DFT results

PBEsol gives the band of the bend of OH bonded to two Hf (the 3rd highest in wavenumber of 4 such; one mode per cell) at the reacting site after the step O-H* + RuCp2 → O-Ru(C5H5)* + CpH on (-111) facet of monoclinic HfO2 hydroxylated to 2.3 terminal and 2.3 bridging OH sites per nm² (1.3 nm² cell) (remark: such values missed their lab check in r2SCAN+rVV10; the product may have lower forms) a harmonic frequency of 796 cm-1. LAK on r²SCAN geometries gives F-43m InAs containing 5.6×10²⁰ cm⁻³ of Pb_In defects (3.12% of In sites) (periodic array of neutral dopants, at the undoped r2SCAN+rVV10 lattice, no spin-orbit coupling) (remark: not checked against measurements; its carriers are neither clearly free nor bound) a total moment μ_tot per dopant of 0.92 Bohr magnetons, a magnetic moment of the lead atom of 0.11 Bohr magnetons and a local magnetic moment on the neighbors of Pb of 0.36 Bohr magnetons. PBEsol on HSE06 geometries predicts that Si-site Al paired with Si-site Al in 4H-carborundum [P6_3mc, no. 186] (4H polytype, charge 0, spin 1, on the quasi-cubic site of Si and the quasi-cubic site of Si, about Cs symmetry, nucleus: Si with 4 C at 1.86 to 1.89 Å, 3.57 Å from the atom with the most spin, mean of 2 alike) (remark: the ground state is unsure; probably depends on the cell's size) has an integrated spin magnetization in the atom's Voronoi volume of 0.004 electrons. r²SCAN molecular dynamics predicts that one impact of a neutral 5 eV H atom on amorphous Si3N4 bearing fluorine and NH in a rearranged geometry (incident along the normal, aimed at a point 0.1 Å from the highest Si atom, on a line that passes 0.69 Å from F 0.6 Å above the top and 0.10 Å from Si 0.8 Å below the top, slab at 0 K, depths below the host's highest atom, negative above it) (remark: the total energy wasn't well conserved; one trajectory, not a mean; a learned potential made the glass) has a substrate kinetic energy Ek at 14.6 fs of 0.36 eV, a substrate kinetic energy Ek at 16.9 fs of 0.34 eV, a substrate kinetic energy Ek at 24.1 fs of 0.60 eV, a substrate kinetic energy Ek at 26.4 fs of 1.02 eV, a substrate kinetic energy Ek at 36.7 fs of 0.72 eV and a substrate kinetic energy Ek at 44.1 fs of 0.78 eV. HSE06 gives Er on Al's site in AlSb [F-43m] a dNN(Er–Sb) at q = 0 of 2.89 Å and a displacement of Er from the lattice site in charge state 0 of 0.22 Å. DD-r²SCAN predicts that O-site N in corundum (aluminum(III) oxide) (net spin 0 μB at charge +1 and 1 μB at charge 0) (remark: the spin is unsure; a lower electronic state was found; such values missed their lab check) has a relaxation energy in charge state +1, from the equilibrium geometry of charge state 0 of 2.14 eV and a relaxation energy in charge state 0, from the equilibrium geometry of charge state +1 of 5.49 eV. RPBE//rev-vdW-DF2 gives RuCp2 adsorbed on Ru(10-15) precovered with 8.9 CO per nm² (1.69 nm² cell) (remark: the same calculation in rev-vdW-DF2 missed its lab check on clean surfaces; an adsorbate's ring lies on the surface, and has nearly left its metal; an adsorbed state may be short-lived) a weakening of adsorption relative to the clean surface (positive if weaker) of 3.44 eV. PW6B95-D3(BJ)//ωB97X-D3(BJ) predicts that the gas-phase reaction between RuH2(PF3)4 and OH yielding RuH(PF3)4 and H2O by abstraction (remark: the same calculation in ωB97M-V missed its lab check on transition metals' reaction enthalpies) has a molar reaction enthalpy ΔrH at T = 298 K of -175.2 kJ/mol.